Calculated properties

compound  space group  system  method  remark  result  measured
a-SiO2 (4.1 OH/nm²)  -  band of the bend of OH bonded to Si (mixed with the rock of CH3 bonded to N; the highest in wavenumber of 3 such; one mode per cell) at the reacting site before the step O-H* + O-SiMe2(NMe2)* → (O)2SiMe2* + HNMe2 (earlier: SiMe2(NMe2)2 binds at O-H and loses NMe2 as HNMe2), 1.5 nm² cell  rev-vdW-DF2  such values missed their lab check in r2SCAN+rVV10; one small patch, and a learned potential made the glass  harmonic frequency 1119 cm⁻¹  -
non-crystalline In-Ga oxide of metal composition In:Ga = 1:1  -  O atom (bonded to 2 In and 1 Ga; to 3 In and 1 Ga without the defect; 1.78 Å from the defect) at interstitial H (charge +1; as a hydroxyl; nearest metals In at 2.7 Å, In at 2.7 Å, In at 2.7 Å, Ga at 3.0 Å and In at 3.3 Å)  HSE06 on r²SCAN geometries  such values missed their lab check; a learned potential made the glass  nuclear quadrupole coupling constant C_Q of ¹⁷O 3.84 MHz  -
Al-doped Σ9 (221)[1-10] symmetric tilt grain boundary in bcc Mo  -  most stable interstitial site, one solute atom per 0.89 nm²  r2SCAN meta-GGA  this method missed its lab check  impurity segregation energy with respect to the substitutional position in bulk Mo (negative = attractive) -0.15 eV  -
BOC(CH3)(CHC(CH3)(O))* → acac* + B* on the Ru(0001) surface  -  acac: acetylacetonate  harmonic transition-state theory on r²SCAN+rVV10//rev-vdW-DF2  the same calculation in rev-vdW-DF2 missed its lab check on barriers  log10 of the forward rate constant in s⁻¹ at 200 °C 0.8; log10 of the forward rate constant in s⁻¹ at 300 °C 3.0; log10 of the forward rate constant in s⁻¹ at 400 °C 4.5; log10 of the site-normalized backward rate constant in s⁻¹ at unit coverages, 300 °C 6.7  -
amorphous In-Ga-Zn-O (In:Ga:Zn = 10:1:1)  -  O atom (bonded to 4 In at 2.14 to 2.32 Å), defect-free, quenched sample 2  LAK on r²SCAN geometries  such values missed their lab check; a learned potential made the glass  nuclear quadrupole coupling constant C_Q of ¹⁷O 2.28 MHz  -
transformation of HBr plus Te(GeH3)(GeH2OH) into TeH(GeH3) plus GeH2Br(OH) under aqueous conditions  -  undissociated molecules at 1 mol/L in pure water, no explicit solvent  DLPNO-CCSD(T)/CBS//B3LYP-D4 plus ωB97M-V/SMD solvation  checked against only a few measurements  change in Gibbs energy on reaction at 25 °C -24.4 kJ mol⁻¹  -
substitutional O at the Rh site 2.3 Å below the Al/Rh-terminated RhAl(110) surface  -  O relaxes off the site  r²SCAN+rVV10 on rescaled rev-vdW-DF2 geometries  the same calculation in rev-vdW-DF2 missed its lab check on pure metals; metastable, as the impurity lies over 1 eV lower away from the site  O-for-Rh substitutional energy with μ(O) = E(H2O, gas) − E(H2, gas) and μ(Rh) = E(solid Rh) per atom 2.55 eV  -
elementary step chain-C6* → CCCCC* + C* on RuAl(100) (Al termination)  -  chain-C6: a chain of bare carbon atoms  harmonic transition-state theory on optB88-vdW//rev-vdW-DF2  the same calculation in rev-vdW-DF2 missed its lab check on barriers  log10 of the forward rate constant in s⁻¹ at 200 °C -5.5; log10 of the forward rate constant in s⁻¹ at 300 °C -2.5; log10 of the forward rate constant in s⁻¹ at 400 °C -0.3; log10 of the site-normalized backward rate constant in s⁻¹ at unit coverages, 300 °C 1.6  -
Ruddlesden-Popper phase Sr2TiO4  -  (001) film at +3% biaxial strain, space group Fmm2, the ideal Ruddlesden-Popper cell's axes a ≤ b  r²SCAN+rVV10  not checked against measurements; functionals give different space groups  lattice constant a 3.992 angstrom; unit-cell dimension b 3.992 angstrom; cell parameter along the c axis 12.314 angstrom; V/Z 98.13 Å³; mean interoctahedral B–X–B bond angle 177.1 deg  -
BCl3 on Ir(111) bearing a (2×2) quarter layer of O at fcc sites  -  coverage 0.98 per nm², intact  r²SCAN+rVV10  partly dissociated, with a bond stretched by over 18%; a bond of the surface opens  adsorbate charge state from Bader charge analysis (net charge, electron gain negative) 0.48 e; Δφ upon adsorption 0.40 eV  -
the gas-phase dissociative ionization e⁻ + AlMe2(O2CH) → AlMe2 + O2CH⁺ (rearranged) + 2 e⁻  -  -  r²SCAN-D4//ωB97X-D3(BJ)  not checked against measurements  thermodynamic energy threshold E_thr at 0 K 13.46 eV  -
wurtzite GaN containing 8.33 at.% yttrium relative to total cations  -  stress-free, one quasi-random Ga44Y4N48 cell, uniform polarization reversal through the layered hexagonal structure  DFT (PBEsol)  -  P_sp (half the switching charge along c) 127.0 μC cm⁻²  -
added boron atom in amorphous Ta2N  -  mean over cells, at the most stable site  r2SCAN meta-GGA  a learned potential made the glass  distance from B to the nearest host atom 2.24 Å; coordination number of B 6.7  -
gas-phase ion-pair formation e⁻ + CF3C≡CH → CF3CC⁺ (rearranged) + H⁻ + e⁻  -  parent molecule: 3,3,3-trifluoropropyne  B2GP-PLYP-D3(BJ)//ωB97X-D3(BJ)  not checked against measurements  thermodynamic energy threshold E_thr at 0 K 15.38 eV  -
hydroxylated monoclinic ZrO2 (-111) surface with a bridging OH density of 4.5 nm⁻²  -  tetrakis(dimethylamido)hafnium adsorbed, 1.33 nm² cell  transition-state theory on ωB97M-V//r²SCAN+rVV10  not checked against measurements; includes a rearrangement of the surface  Arrhenius desorption activation energy of the intact molecule at 250 °C 3.11 eV; base-10 logarithm of the rate constant for desorption of the intact molecule in s⁻¹ at 150 °C -11.8; base-10 logarithm of the rate constant for desorption of the intact molecule in s⁻¹ at 250 °C -4.7; base-10 logarithm of the rate constant for desorption of the intact molecule in s⁻¹ at 350 °C 0.1; base-10 logarithm of the rate constant for desorption of the intact molecule in s⁻¹ at 450 °C 3.5  -
amorphous In-Ga-Zn oxide (In:Ga:Zn = 4:1:1)  -  In atom (bonded to 6 O; 3.21 Å from the defect) at an O vacancy holding two H (charge +2; as one H on metal and a hydroxyl; the missing O was bonded to 4 In; nearest metals In at 2.1 Å, In at 2.2 Å, In at 2.3 Å, In at 2.7 Å and In at 3.6 Å)  r2SCAN meta-GGA  not checked against measurements; a learned potential made the glass; includes a lasting rearrangement of the glass; without the cell's charged background, about 0.2 eV higher per unit of positive charge; with the core hole its sign may differ  initial-state In 1s core-level shift (CLS) from the mean In binding energy in the defect-free film 0.05 eV; ΔE_B(In 1s, initial state) with respect to the same site in the defect-free cell 0.11 eV  -
periclase (magnesium oxide)  -  antimony incorporated on the magnesium sublattice, charge +3, no free-carrier scattering, 1e20 defects/cm³  HSE06 (partly with r²SCAN force constants) + T-matrix and Boltzmann transport  the same calculation in r2SCAN missed its lab check on dopants that give free carriers; the defect's scattering is probably a little low  κ_L at 200 K 51.3 W/mK; κ_L at 400 K 29.0 W/mK; κ_L at 600 K 19.8 W/mK  -
diamond cubic Si  Fd-3m  Cu on Si's site  DD-RSH-CAM  less sure for a partly filled d or f shell; a charge may not be stable; this method missed its lab check  (-/2-) CTL above the VBM 0.99 eV; (-/2-) CTL below the CBM 0.10 eV  Si (Fd-3m): defect level below the conduction band = 0.16 eV (for Cu, double acceptor, substitutional)
NO/W(110), clean surface  -  coverage 0.88 per nm², intact  rev-vdW-DF2  the same calculation in r2SCAN+rVV10 missed its lab check; at best metastable, as a reacted form is lower in r2SCAN+rVV10  adsorption energy E_ads (negative = exothermic) -3.78 eV  -
carbon dangling bond (three silicon neighbors) with added hydrogen near the interface between SiO2 and the polar faces of 4H-SiC  -  0.9 Å into the 4H-SiC from interface 2, the C face, (000-1), of 4H-SiC against SiO2  HISS  one site in one model; a lower structure may be missing; the same calculation in HSE06 missed its lab check  passivation reaction energy E_r w.r.t. H2 molecules, with the Fermi energy at the centre of the 4H-SiC band gap (negative values exothermic) -2.18 eV  -
gaseous AsOF2  -  name: difluorooxoarsenic  ωB97X-D3(BJ)  -  harmonic vibrational frequency of mode 1 of 6 (ascending order) 188 cm⁻¹; harmonic vibrational frequency of mode 2 of 6 (ascending order) 254 cm⁻¹; harmonic vibrational frequency of mode 3 of 6 (ascending order) 277 cm⁻¹; harmonic vibrational frequency of mode 4 of 6 (ascending order) 707 cm⁻¹; harmonic vibrational frequency of mode 5 of 6 (ascending order) 710 cm⁻¹; harmonic vibrational frequency of mode 6 of 6 (ascending order) 784 cm⁻¹  -
Mo3Si  Pm-3n  O trapped at a vacancy of Si, O next to 4 Mo, one Mo atom moved from its own site to a site of Si, including the vacancy's formation, O taken from H2O with release of H2, removed Si referred to the pure element  r²SCAN+rVV10 on rescaled r²SCAN geometries  not checked against measurements  E_sol (no ZPE) 4.61 eV; ΔE_sol (with r2SCAN ZPE correction) 4.40 eV  -
a 5-layer stack of WS2 in AbA BcB CaC AcA BaB stacking  -  sites lettered from the bottom, anions in capitals  rev-vdW-DF2 with spin-orbit coupling  not checked against measurements  Γ-point valence band edge referenced to the upper vacuum level -5.317 eV; layer-projected weight of the valence band maximum (VBM) on layer 1 from the bottom 3 %; layer-projected weight of the valence band maximum (VBM) on layer 2 from the bottom 19 %; layer-projected weight of the valence band maximum (VBM) on layer 3 from the bottom 40 %; layer-projected weight of the valence band maximum (VBM) on layer 4 from the bottom 32 %; layer-projected weight of the valence band maximum (VBM) on layer 5 from the bottom 6 %  -
the gas-phase abstraction AlH(CH3)2 + CH3 → Al(CH3)2 + CH4  -  -  r²SCAN-D4//ωB97X-D3(BJ)  -  reaction enthalpy ΔH_r (298 K) -79.0 kJ mol⁻¹  -
O-deficient orthorhombic Pca2_1 ZrO2 with uncompensated vacancies on 3.12% of the O sites  -  (111) film at 0% biaxial strain, Zr32O62 cell  DFT-LDA  not checked against measurements  a 5.210 angstrom; cell length b 5.017 angstrom; unit-cell edge c 5.008 angstrom  -
amorphous In-Ga-Zn oxide (In:Ga:Zn = 2:2:1)  -  O atom (bonded to 2 In, 1 Ga and 1 Zn at 1.89 to 2.30 Å), defect-free, quenched sample 5  r²SCAN with semicore states  such values missed their lab check; a learned potential made the glass; the sign means little, as η is near 1  nuclear quadrupole coupling constant C_Q of ¹⁷O 2.34 MHz  -
peroxy linkage formed by self-trapped holes (charge state +2) in an amorphous oxide of In and Ga in the atomic ratio 1:5  -  on atoms within a few Å of an O site at the top of the valence band, originally bonded to Ga at 1.81 Å, Ga at 1.98 Å, In at 2.07 Å, Fermi level at the conduction band minimum, against the perfect film  DD-PBE0  a learned potential made the glass; not checked against measurements, and a related check on crystals missed; one site in one model  defect formation energy, q = +2 5.52 eV  -
wurtzite Al0.75Sc0.25N containing 8.33 at.% boron relative to total cations  -  (0001) film at 0% biaxial strain, one quasi-random Al32Sc12B4N48 cell  r²SCAN+rVV10  -  average Bader charge per Al atom 2.49 e; average Bader charge per B atom 2.25 e; average Bader charge per Sc atom 1.88 e; average Bader charge per N atom -2.32 e  -
wurtzite zinc oxide  -  zinc-site vacancy, charge 0, spin 1, about Cs symmetry, nucleus: O with 3 Zn at 1.89 to 1.90 Å, 3.52 Å from the atom with the most spin  HSE06 hybrid DFT  -  p-projected spin magnetization within the atom's PAW sphere 0.032 electrons  -
F-adsorbed NiSi(010) (7.1 atoms/nm² on the bare surface, Pnma setting with b shortest)  -  removal of one surface atom as NiF2(g), 1.13 nm² cell  rev-vdW-DF2//r²SCAN+rVV10  not checked against measurements; a rebuilt layer, which a real surface needn't reach; an upper bound; the starting surface has a lower form  E_removal (easiest site found, any ligands from the surface) 6.33 eV  -
tetragonal P42/nmc ZrO2 with La substituting 18.8% of the cation sites and charge-compensating vacancies on 4.69% of the O sites  -  stress-free, one quasi-random Zr26La6O61 cell  HSE06 hybrid DFT  not checked against measurements; the tetragonal cell is distorted, and is tetragonal only on average; nearer to cubic than to tetragonal  calculated electronic band gap (counting any defect levels) 5.26 eV  -
alpha-alumina  R-3c  carbon incorporated on the aluminum sublattice paired with an oxygen-site vacancy, charge 0, spin 1/2, about C1 symmetry, nucleus: O with 1 C at 1.47 Å and 3 Al at 1.94 to 2.13 Å, 1.47 Å from the atom with the most spin  HSE06 hybrid DFT  this charge is never the stable one  p-projected spin magnetization within the atom's PAW sphere 0.021 electrons  -